crystal & space group & functional & remark & result \\
\hline
Pmc21 AlGaN2(100) [wurtzite (11-20)] on Pnma NaMgF3(010) & - & r2SCAN+rVV10 with HSE06 band edges & - & valence band offset ΔE$_v$ (positive if lower in NaMgF$_3$) 4.32 eV; conduction band offset ΔE$_c$ (positive if lower in NaMgF$_3$) -0.901 eV \\
I4/m Nb5Se4(100) on Im-3m Cs(110) & - & r2SCAN+rVV10 & - & work of separation 0.468 J/m^2; closest atomic contact across the interface 3.40 Å; contact potential difference Φ(Nb$_5$Se$_4$) − Φ(Cs) 1.91 eV \\
P$\bar{6}$m2 NbN(10$\bar{1}$1) on a P$\bar{3}$m1 Ag$_2$BaS$_2$(0001) substrate & - & r2SCAN+rVV10 & this method failed a lab check: work of separation & work of separation 2.16 J/m^2 \\
CaLa$_2$Bi$_2$ & P4/mbm, no. 127 & r2SCAN+rVV10 & - & work of adhesion to Al(111) (r2SCAN+rVV10) 1.30 J/m^2; r2SCAN+rVV10 wetting ratio with Al(111) 0.591 \\
Cmcm ZrSi$_2$(010) on a Fm$\bar{3}$m CrN(100) substrate & - & r2SCAN+rVV10 & - & closest atomic contact across the interface 2.21 Å; interface dipole potential -0.475 eV \\
I4/mcm Ta$_2$Ni(110)/F$\bar{4}$3m GaSb(110) interface & - & r2SCAN+rVV10 with HSE06 band edges & this method failed a lab check: a barrier's change between two metals on one substrate & Schottky barrier Φ$_n$ 0.534 eV; Schottky barrier Φ$_p$ 0.0805 eV \\
F$\bar{4}$3m ZnTe(110)/P31c Ge$_3$N$_4$(10$\bar{1}$0) heterojunction & - & r2SCAN+rVV10 with HSE06 band edges & - & valence band offset ΔE$_v$ (positive if lower in Ge$_3$N$_4$) 2.00 eV; conduction band offset ΔE$_c$ (positive if lower in Ge$_3$N$_4$) 0.214 eV \\
I4/mmm In(110) on a Fm$\bar{3}$m Th(100) substrate & - & r2SCAN+rVV10 & - & work of separation 2.14 J/m^2; closest atomic contact across the interface 3.24 Å; contact potential difference Φ(In) − Φ(Th) 0.499 eV \\
I$\bar{4}$2d ZnGeP$_2$(110)/Pm$\bar{3}$m LaAlO$_3$(110) heterojunction & - & r2SCAN+rVV10 with HSE06 band edges & - & valence band offset ΔE$_v$ (positive if lower in LaAlO$_3$) 3.41 eV; conduction band offset ΔE$_c$ (positive if lower in LaAlO$_3$) 0.412 eV \\
Li on GaP(001) & - & DFT-r2SCAN & - & interfacial energy σ -2.53 J/m^2 \\
F$\bar{4}$3m ZnS(110) on an I$\bar{4}$2m Cu$_2$HgGeS$_4$(001) substrate, fit 2 & - & r2SCAN+rVV10 & - & work of separation 0.383 J/m^2; closest atomic contact across the interface 2.34 Å; interface dipole potential -0.392 eV \\
Fm$\bar{3}$m Cs$_2$TeBr$_6$(100)/P4/nmm Ba$_2$OTe(001) heterojunction & - & r2SCAN+rVV10 with HSE06 band edges & - & valence band offset ΔE$_v$ (positive if lower in Ba$_2$OTe) -1.50 eV; conduction band offset ΔE$_c$ (positive if lower in Ba$_2$OTe) -1.48 eV \\
Pnnm Zr$_2$Se(100) on a P4/mmm CoPt(100) substrate & - & r2SCAN+rVV10 & - & work of separation 3.60 J/m^2; closest atomic contact across the interface 2.62 Å; contact potential difference Φ(Zr$_2$Se) − Φ(CoPt) -0.833 eV \\
Fddd TiGe$_2$(001) on a R$\bar{3}$c Ga$_2$O$_3$(0001) substrate, fit 2 & - & r2SCAN+rVV10 & - & closest atomic contact across the interface 1.97 Å; interface dipole potential -0.283 eV \\
C2/m Hf$_2$Te(001)/P4$_2$/ncm AuI(001) interface & - & r2SCAN+rVV10 with HSE06 band edges & this method failed a lab check: a barrier's change between two metals on one substrate & Schottky barrier Φ$_n$ 1.48 eV; Schottky barrier Φ$_p$ 0.620 eV \\
Si0.53125Ge0.40625Sn0.0625/Si0.25Ge0.75 on Ge(110) & - & HSE06+SOC & - & conduction band offset ΔE$_c$ (positive if lower in Si$_{0.53125}$Ge$_{0.40625}$Sn$_{0.0625}$) 0.0921 eV; valence band offset ΔE$_v$ (positive if lower in Si$_{0.25}$Ge$_{0.75}$) -0.143 eV; calculated band gap of Si$_{0.53125}$Ge$_{0.40625}$Sn$_{0.0625}$ 0.901 eV; calculated band gap of Si$_{0.25}$Ge$_{0.75}$ 0.850 eV \\